ωB97M-V//ωB97X-D3(BJ) run on dissociative electron attachment to gas-phase CH2Br2 yielding H⁻ and CHBr2 (remark: not checked against measurements) finished: 0 K thermochemical threshold energy = 3.36 eV
PBE0-D3(BJ)//ωB97X-D3(BJ) run on process SeOCl2(g) + e⁻ → SeOCl(g) + Cl⁺(g) + 2e⁻ (remark: not checked against measurements) finished: 0 K thermochemical threshold energy = 15.19 eV
CCSD(T)//ωB97X-D3(BJ) run on ionizing electron–GeH3(NH2) collision producing GeH3 + NH2⁺ + 2e in the gas phase (remark: not checked against measurements) finished: 0 K thermochemical threshold energy = 14.69 eV
CCSD(T)//ωB97X-D3(BJ) run on the gas-phase dissociative electron attachment e⁻ + ScCl3 → ScCl2⁻ + Cl (remark: not checked against measurements; spin-contaminated) finished: 0 K thermochemical threshold energy = 3.70 eV
B2GP-PLYP-D3(BJ)//ωB97X-D3(BJ) run on gas-phase dissociative ionization e⁻ + GaBr3(OMe2) → GaBr3⁺ + Me2O + 2 e⁻ (remark: not checked against measurements) finished: 0 K thermochemical threshold energy = 11.38 eV
B2GP-PLYP-D3(BJ)//ωB97X-D3(BJ) run on the gas-phase dissociative electron attachment e⁻ + Ir(allyl)2 → Ir(allyl)⁻ + allyl (remark: not checked against measurements) finished: 0 K thermochemical threshold energy = 2.86 eV
ωB97M-V//ωB97X-D3(BJ) run on gas-phase dissociative ionization e⁻ + BCl2(OMe) → BCl(OMe)⁺ + Cl + 2 e⁻ (remark: not checked against measurements) finished: 0 K thermochemical threshold energy = 11.68 eV
PBE0-D3(BJ)//ωB97X-D3(BJ) run on the gas-phase ion-pair formation e⁻ + Co(CO)3(NO) → Co(CO)3⁺ + NO⁻ + e⁻ (remark: not checked against measurements) finished: 0 K thermochemical threshold energy = 8.84 eV
PBE0-D3(BJ)//ωB97X-D3(BJ) run on the gas-phase dissociative ionization e⁻ + ZrF4(NCMe) → ZrF4 + MeCN⁺ + 2 e⁻, NCMe: acetonitrile (remark: not checked against measurements) finished: 0 K thermochemical threshold energy = 12.51 eV
B2GP-PLYP-D3(BJ)//ωB97X-D3(BJ) run on PHF⁻ formation by electron attachment to gas-phase PHF2 with loss of a neutral fluorine atom (remark: not checked against measurements) finished: 0 K thermochemical threshold energy = 4.20 eV
B2GP-PLYP-D3(BJ)//ωB97X-D3(BJ) run on process AsFBr2(g) + e⁻ → AsFBr(g) + Br⁺(g) + 2e⁻ (remark: not checked against measurements) finished: 0 K thermochemical threshold energy = 14.34 eV
r2SCAN-D4//ωB97X-D3(BJ) run on process SiFCl(g) + e⁻ → SiF(g) + Cl⁺(g) + 2e⁻ (remark: not checked against measurements) finished: 0 K thermochemical threshold energy = 17.68 eV
r2SCAN-D4//ωB97X-D3(BJ) run on TaO(NH2)2⁻ + NH2 channel of dissociative attachment to TaO(NH2)3 in the gas phase (remark: not checked against measurements) finished: 0 K thermochemical threshold energy = 3.71 eV
B2GP-PLYP-D3(BJ)//ωB97X-D3(BJ) run on the gas-phase dissociative ionization e⁻ + Ta(CF3)Cl4 → TaCl4 + CF3⁺ + 2 e⁻ (remark: not checked against measurements) finished: 0 K thermochemical threshold energy = 11.25 eV
r2SCAN-D4//ωB97X-D3(BJ) run on the gas-phase dissociative electron attachment e⁻ + SnCpMe3 → SnCpMe2 + CH3⁻ (remark: not checked against measurements) finished: 0 K thermochemical threshold energy = 2.71 eV
B2GP-PLYP-D3(BJ)//ωB97X-D3(BJ) run on the gas-phase ion-pair formation e⁻ + AlH3(CO) → AlH2(CO)⁺ + H⁻ + e⁻ (remark: not checked against measurements) finished: 0 K thermochemical threshold energy = 9.48 eV
CCSD(T)//ωB97X-D3(BJ) run on process MoO2S(g) + e⁻ → MoO2(g) + S⁺(g) + 2e⁻ (remark: not checked against measurements; some of this molecule's thresholds have a large triples correction) finished: 0 K thermochemical threshold energy = 14.52 eV
B2GP-PLYP-D3(BJ)//ωB97X-D3(BJ) run on H⁻ formation from gaseous InHI by electron-induced ion-pair dissociation, leaving InI⁺ (remark: not checked against measurements) finished: 0 K thermochemical threshold energy = 8.95 eV
ωB97M-V//ωB97X-D3(BJ) run on gas-phase electron-impact dissociative ionization e + RhCl(CO)3 → RhCl(CO)2⁺ + CO + 2e (remark: not checked against measurements) finished: 0 K thermochemical threshold energy = 10.45 eV
r2SCAN-D4//ωB97X-D3(BJ) run on the gas-phase dissociative ionization e⁻ + Zn(OEt) → Zn⁺ + OEt + 2 e⁻ (remark: not checked against measurements; a structure keeps a stray imaginary mode) finished: 0 K thermochemical threshold energy = 10.65 eV
r2SCAN-D4//ωB97X-D3(BJ) run on ionizing electron–GeH(OH)3 collision producing GeH(OH)2 + OH⁺ + 2e in the gas phase (remark: not checked against measurements) finished: 0 K thermochemical threshold energy = 17.29 eV
B2GP-PLYP-D3(BJ)//ωB97X-D3(BJ) run on I⁻ formation from gaseous SI2 by electron-induced ion-pair dissociation, leaving SI⁺ (remark: not checked against measurements) finished: 0 K thermochemical threshold energy = 7.57 eV
r2SCAN-D4//ωB97X-D3(BJ) run on gas-phase ion-pair formation e⁻ + Hf(OMe)4(NHMe2) → Hf(OMe)4⁻ + HNMe2⁺ + e⁻ (remark: not checked against measurements) finished: 0 K thermochemical threshold energy = 9.31 eV
r2SCAN-D4//ωB97X-D3(BJ) run on dissociative electron attachment to gas-phase BH2(CO) yielding H⁻ and BH(CO) (remark: not checked against measurements) finished: 0 K thermochemical threshold energy = 3.01 eV
r2SCAN-D4//ωB97X-D3(BJ) run on gas-phase dissociative ionization e⁻ + InMeI2 → InI2 + CH3⁺ + 2 e⁻ (remark: not checked against measurements) finished: 0 K thermochemical threshold energy = 12.38 eV
B2GP-PLYP-D3(BJ)//ωB97X-D3(BJ) run on gas-phase dissociative electron attachment e⁻ + SiMe2(NEt2) → SiMe(NEt2) + CH3⁻ (remark: not checked against measurements) finished: 0 K thermochemical threshold energy = 2.06 eV
ωB97M-V//ωB97X-D3(BJ) run on gas-phase dissociative electron attachment e⁻ + GaCl2(Me-amd) → GaCl2⁻ + Me-amd, Me-amd: N,N'-dimethylacetamidinato (remark: not checked against measurements) finished: 0 K thermochemical threshold energy = 1.00 eV
r2SCAN-D4//ωB97X-D3(BJ) run on the gas-phase dissociative ionization e⁻ + TaCl4(OEt) → TaCl3(OEt) + Cl⁺ + 2 e⁻ (remark: not checked against measurements) finished: 0 K thermochemical threshold energy = 17.05 eV
B2GP-PLYP-D3(BJ)//ωB97X-D3(BJ) run on gas-phase dissociative ionization e⁻ + Si(CH2tBu)F3 → SiF3⁺ + CH2tBu + 2 e⁻ (remark: not checked against measurements) finished: 0 K thermochemical threshold energy = 13.26 eV
ωB97M-V//ωB97X-D3(BJ) run on dissociative electron attachment to gas-phase HfI4 yielding I⁻ and HfI3 (remark: not checked against measurements) finished: 0 K thermochemical threshold energy = 0.65 eV
PBE0-D3(BJ)//ωB97X-D3(BJ) run on gas-phase dissociative electron attachment e⁻ + SiMe3(O2CH) → SiMe2(O2CH)⁻ (rearranged) + CH3 (remark: not checked against measurements) finished: 0 K thermochemical threshold energy = 2.45 eV
PBE0-D3(BJ)//ωB97X-D3(BJ) run on gas-phase dissociative electron attachment e⁻ + HfCpMe2 → HfCpMe⁻ + CH3 (remark: not checked against measurements) finished: 0 K thermochemical threshold energy = 2.71 eV